Simulation summary

Q: What does B3LYP-D4/C-PCM give for the second transition state in the aqueous cleavage of the Si-Si bond of Si(SiH3)(OH)2-SiH3 (a cluster model of silicon) by HF with H3O⁺ (3 further explicit waters, etchant at 1 mol/L, its parts already together, associative path; at this point: Si-Si breaks and 2 H transfers)?
A: The d(Si–Si) for the bond to the leaving group is 3.511 Å and the imaginary frequency (absolute value) is 62 cm⁻¹.

Q: What does r2SCAN-D4//ωB97X-D3(BJ) give for the gas-phase dissociation GeH2Me2 → GeH2Me + CH3 (remark: not checked against measurements)?
A: The bond dissociation energy D_0 is 3.10 eV.

Q: What does LAK on r2SCAN geometries give for an O atom (bonded to 2 In, 1 Ga and 1 Zn; 2.69 Å from the defect) at interstitial H (charge -1; as H on metal; nearest metals Zn at 1.6 Å, Ga at 1.9 Å, Zn at 2.3 Å, Ga at 2.8 Å and Ga at 3.0 Å) in a-In–Ga–Zn–O with cation ratio In:Ga:Zn = 2:3:1 (remark: such values missed their lab check; a learned potential made the glass; usually not the lowest form at this charge)?
A: The nuclear quadrupole coupling constant C_Q of ¹⁷O is 2.57 MHz.

Task: estimate the r2SCAN-D4/SMD//B3LYP-D4 result for the aqueous cleavage of the Si-H bond of Si-H on the dimer of a nine-atom cage cut from Si(100) and capped with H (a cluster model of silicon) by water (associative reaction in pure water with 3 more waters included explicitly) (remark: this method missed its lab check; in ωB97M-V/SMD it lies below a neighboring minimum, so is no barrier from that side).
Answer: ΔG(separated reactants → TS1) for Si-O formation with 2 H transfers at 25 °C 101.0 kJ/mol

Q: What does r²SCAN give for ZrO$_2$ (polar orthorhombic, No. 29) doped with In and Ta on 12.5% and 12.5% of the cation sites respectively (fully relaxed, single Zr$_{24}$In$_4$Ta$_4$O$_{64}$ SQS) (remark: not checked against measurements)?
A: The a is 5.289 Å, the unit-cell edge b is 5.053 Å and the lattice parameter c is 5.093 Å.

Q: What does ωB97X-D3(BJ) give for the transition state of the gas-phase reaction Si(OCH3)3(CH2CH2CH3) + SiH3NHSiH3 → Si(OCH3)2(N(SiH3)2)(CH2CH2CH3) + CH3OH (singlet path; second reactant: a molecular model of an imide bridge; surface modeled: silicon nitride)?
A: The length of the forming H–O bond is 1.09 Å and the Mayer bond order of the forming H-O bond is 0.62.

Task: estimate the ωB97M-V//ωB97X-D3(BJ) result for the gas-phase dissociation TaO(NH2)⁻ → Ta(NH2) + O⁻ (remark: not checked against measurements).
Answer: ΔE of dissociation at 0 K 7.40 eV

Task: estimate the B2GP-PLYP-D3(BJ)//ωB97X-D3(BJ) result for the gas-phase ion-pair dissociation e⁻ + CO$_2$ → CO⁺ + O⁻ + e⁻ (remark: not checked against measurements).
Answer: minimum energy thermochemically required for the reaction at 0 K 18.13 eV

Task: estimate the HSE06 ΔSCF on r2SCAN geometries result for a Ga atom (with a share of the trapped electrons; neighbours O at 1.91, 1.94, 1.96 and 2.17 Å; nearest metal Ga at 2.96 Å; 1.65 Å from the defect) at an O vacancy (charge 0; the missing O was bonded to 3 Ga; nearest metals Ga at 1.5 Å, Ga at 1.7 Å, Ga at 2.3 Å, Ga at 3.1 Å and Zn at 3.1 Å) in amorphous In-Ga-Zn oxide (In:Ga:Zn = 1:4:1) (remark: not checked against measurements; a learned potential made the glass).
Answer: ΔBE(Ga 2p) relative to the Ga mean in the defect-free film -0.15 eV

Task: estimate the CCSD(T)//ωB97X-D3(BJ) result for the reaction SiH$_2$(CF$_3$)(g) + e⁻ → SiH$_2$⁺(g) + CF$_3$(g) + 2e⁻ (remark: not checked against measurements).
Answer: minimum energy thermochemically required for the reaction at 0 K 11.71 eV

Q: What does PBE0-D3(BJ)//ωB97X-D3(BJ) give for the product complex of the gas-phase ligand exchange Al(N(CH3)2)3 + BH3 → AlH(N(CH3)2)2 + BH2N(CH3)2 (multiplicity = 1) (remark: not checked against measurements)?
A: The 298 K enthalpy referenced to the isolated reactants is -255.3 kJ/mol.

Q: What does r2SCAN-D4//ωB97X-D3(BJ) give for the reactant complex of the gas-phase reaction HfCpCl3 + Si(NH2)4 → Hf(NH2)Cl3 + Si(NH2)3(cyclo[CHCHCHCHCH]) (singlet; second reactant: a molecular model of an amino group; surface modeled: silicon nitride) (remark: not checked against measurements)?
A: The 298 K enthalpy referenced to the isolated reactants is -58.8 kJ/mol.

Task: estimate the B2GP-PLYP-D3(BJ)//ωB97X-D3(BJ) result for the gas-phase ion-pair formation e⁻ + Mo(CO)2 → Mo(CO)⁻ + CO⁺ + e⁻ (remark: not checked against measurements; a ground state's spin is unsure).
Answer: minimum energy thermochemically required for the reaction at 0 K 15.41 eV

Q: What does scalar-relativistic r2SCAN give for a free pair of neutral tungsten and lead atoms (screened-to-unscreened ratio of the internuclear potential, for the lowest state found) (remark: not checked against measurements; lacks spin-orbit coupling, which matters here)?
A: The screening function χ at an internuclear separation of 2 Å is 7.69e-05, the screening function χ at an internuclear separation of 2.2 Å is 3.41e-06, the screening function χ at an internuclear separation of 2.4 Å is -3.82e-05 and the screening function χ at an internuclear separation of 2.6 Å is -5.65e-05.

Task: estimate the rev-vdW-DF2//r2SCAN+rVV10 result for the etch step (*N)2SiF2 + FNO(g) → (*N)SiF3 + *N(NO) (FNO breaking the Si-N back bond; once the site has reacted with 1 HF; the site also has a dative bond to *NH2) on β-Si$_3$N$_4$(0001) with surface densities of 6.0 NH$_2$/nm² and 6.0 NH/nm² (1.50 nm² supercell) (remark: not checked against measurements; other bonds change too).
Answer: energy of reaction at the most stable site found, referenced to the separated reactants -0.63 eV

Task: estimate the r2SCAN+rVV10 on r2SCAN geometries result for Ba dissolved interstitially in low-k organosilicate glass (SiCOH) with two CH3 groups for every three Si (charge q = +1, E$_F$ − E$_{VBM}$ = E$_g$/2, mean of the per-cell minimum-energy sites) (remark: not checked against measurements; the glass is a bond-switching model).
Answer: formation energy with μ_Ba = E(bulk Ba) -1.10 eV and dissolution energy with respect to a free Ba atom -3.30 eV

Q: What does r2SCAN-D4/SMD//B3LYP-D4 with 12 explicit outer waters give for the aqueous half-reaction [RuO4] + H2O + H⁺ + e⁻ ⇌ [RuO3(OH)(H2O)] (remark: the method's mean absolute error on like measurements is 0.30 V; spin-contaminated)?
A: The standard electrode potential vs SHE is 0.87 V.

Task: estimate the r2SCAN+rVV10 result for AlN(10-10), with one OH on each top Al and one H on each top N, after adsorbing 1.1 HCl per nm² (0.93 nm² cell) (remark: the starting surface has a lower form).
Answer: mean Bader charge before modification of surface Al bonded to 1 Cl of the added atoms 2.52 e, mean net atomic charge (Bader) after modification, surface Al with 1 added Cl neighbours 2.50 e, average backbond length to N before the modification for surface Al bound to 1 of the added Cl (intact backbonds only) 1.893 Å and ⟨d(Al–N)⟩ of the intact back bonds after modification for surface Al bonded to 1 of the added Cl atoms 1.878 Å

Task: estimate the HSE06 result for Zr$_7$As$_4$ [#12] (relaxed using the r2SCAN functional, b the shortest axis and a the longest).
Answer: ρλ (constant λ, from direction-averaged σ) 29.3 ×10⁻¹⁶ Ω m²

Q: What does r2SCAN + a Boltzmann size-effect model give for CaF2-type Ga$_2$Pt (monocrystalline, zero surface specularity, mean over crystallographic orientations) (remark: not checked against measurements; its bulk resistivity comes from a calculation that missed its lab check)?
A: The film resistivity ρ at t = 5 nm, T = 295 K is 18.5 uOhm cm, the film resistivity ρ at t = 10 nm, T = 295 K is 14.6 uOhm cm, the film resistivity ρ at t = 20 nm, T = 295 K is 12.6 uOhm cm and the film resistivity ρ at t = 50 nm, T = 295 K is 11.4 uOhm cm.

Q: What does HSE06 on r2SCAN geometries give for a Ga atom (bonded to 5 O; 2.92 Å from the defect) at interstitial H (charge -1; as a hydroxyl; nearest metals Ga at 2.4 Å, Zn at 2.7 Å, In at 2.7 Å, Ga at 2.9 Å and Ga at 3.0 Å) in amorphous form of InGaZnO$_4$ (remark: such values missed their lab check; a learned potential made the glass; metals trap two of the electrons, and in HSE06 such forms are almost never as stable as charge +1; includes a lasting rearrangement of the glass)?
A: The C_Q (e²qQ/h) of ⁷¹Ga is 14.6 MHz.

Task: estimate the PBEsol ΔSCF on HSE06 geometries result for the mean line of the regular O atoms inside the amorphous HfO2 in a stack of amorphous HfO2 on amorphous InGaZnO4 (remark: one small model of the interface; the band offset between the layers probably has the wrong sign).
Answer: O 1s BE vs. amorphous InGaZnO$_4$ VBM (calibrated to one measured line) 528.32 eV

Task: estimate the LDA result for polar orthorhombic (Pca21) HfO2 with Y on 6.25% of the cation sites and Nb on 6.25% of the cation sites ((001) film at 0% biaxial strain, one quasi-random Hf28Y2Nb2O64 cell, single domain, axis 1 the long one and 3 along the polarization as counted from fluorite) (remark: not checked against measurements).
Answer: stiffness coefficient C44 93 GPa, stiffness coefficient C55 97 GPa and stiffness coefficient C66 138 GPa

Q: What does PBEsol + defect scattering theory give for Cu on a lattice site (Cu$_\text{Au}$) in Au (gold) [#225] (remark: spin-orbit coupling would change it)?
A: The residual resistivity per atomic percent in the dilute limit is 0.262 μΩ cm per at.%.